crystal, system, theory, remark, "Eb(H) referenced to H interstitial 6.0 Å inside a-InGaZnO4, bound > 0, EF = EV of a-InGaZnO4 [eV]", "binding energy (positive if bound) relative to interstitial H 6.0 Å into the amorphous InGaZnO4, Fermi level at mid-gap of amorphous InGaZnO4 [eV]", "E_bind (> 0 if bound) relative to interstitial H 6.0 Å into amorphous InGaZnO4, EF at CBM (a-InGaZnO4) [eV]"
Sn on Ga's site with added H near the interface of amorphous SiO2 on amorphous InGaZnO4, 6.3 Å into the amorphous InGaZnO4 from interface 1, r2SCAN, one site in one model; an unsure charge correction; not checked against measurements, -0.07, -0.07, -0.07